Calculated properties

Task: estimate the r²SCAN result for Zr3Fe4As4 (space group Pm).
Answer: first-neighbor distance r(Fe–As) 2.45 Å and first-neighbor distance r(Zr–As) 2.65 Å

Q: What does r²SCAN give for La3ZrPd12 (space group P4/mmm)?
A: The La 5d PDOS at E_F (states/eV/La atom) is 0.30, the La 4f PDOS at E_F (states/eV/La atom) is 0.029, the Zr 4d PDOS at E_F (states/eV/Zr atom) is 0.38 and the Pd 4d PDOS at E_F (states/eV/Pd atom) is 0.042.

Task: estimate the r²SCAN result for MgPtSbO6 (space group P-31c).
Answer: number of electrons in occupied 2p states per O atom 5.0 and O 2p-band center vs. E_F (occupied states) -3.24 eV

Task: estimate the r²SCAN result for Na2(SH)(SeH) (space group Pmc21).
Answer: volume per atom 23.6 A^3/atom

Q: What does r²SCAN give for Ti2Ni2Ir2ZnAl (space group P-4m2)?
A: The DOS at the Fermi level (SOC included) is 0.49 per eV per atom and the cohesive energy including spin-orbit coupling is 5.26 eV per atom.

Task: estimate the r²SCAN result for Y6Zn2In (space group Immm).
Answer: shortest Zn–Zn bond length 2.50 Å, first-neighbor distance r(Y–Zn) 2.86 Å and first-neighbor distance r(Y–In) 3.16 Å

Task: estimate the r²SCAN result for YMg11Pt (space group C2/m).
Answer: Y 4d PDOS at E_F (states/eV/Y atom) 1.84 and Pt 5d PDOS at E_F (states/eV/Pt atom) 0.20

Task: estimate the r²SCAN result for HfCu (space group P4mm).
Answer: volume per atom 16.7 A^3/atom

Q: What does GW (G₀W₀@r²SCAN) give for Mn2CrO4 (space group C2/c)?
A: The calculated band gap is 2.04 eV.

Q: What does r²SCAN give for AgZnMn4Se8 (space group F-43m)?
A: The density of states at the Fermi energy is 0.31 per eV per atom.

Task: estimate the r²SCAN result for K3CeTa2O9 (space group P-3m1).
Answer: site-resolved magnetic moment (Ce) -0.04 Bohr magnetons

Task: estimate the r²SCAN+rVV10 result for Sc7CBr12 (space group R3).
Answer: m* of holes parallel to the (001) plane 7.7 mₑ and effective hole mass along the crystallographic c axis 17 mₑ

Task: estimate the r²SCAN result for the 119Sn Mössbauer spectrum of Au3In2Sn2 (space group C2/m).
Answer: Sn isomer shift δ (vs. CaSnO3 or SnO2) 2.40 mm/s, QS(Sn) -0.92 mm/s, principal component of the electric field gradient at the tin site 11.1 ×10²¹ V/m² and Sn-site field-gradient asymmetry parameter 0.09

Q: What does r²SCAN give for Sr2ScAg3Sn4 (space group P-4m2)?
A: The Re ε_r at 633 nm wavelength is -1.6 and the Im(ε) at 633 nm is 16.

Task: estimate the r²SCAN result for Ca2IrZn3 (space group P63/mmc).
Answer: density of states at the Fermi energy 0.58 per eV per atom

Task: estimate the r²SCAN+rVV10 result for Ag3TeSe (space group R-3m).
Answer: calculated band gap 0.00 eV